| crystal | space group | system | method | remark | density of states within about 0.2 eV of the Fermi energy [states/eV per atom] | spin polarisation near the Fermi level [%] |
|---|---|---|---|---|---|---|
| FeNaP | P4/nmm, no. 129 | (101) facet, film 9.8 angstroms in thickness | r2SCAN | doubtful: the cells may be in different spin or electronic states, so their differences needn't come from the stated change | 0.373 | -25.69 |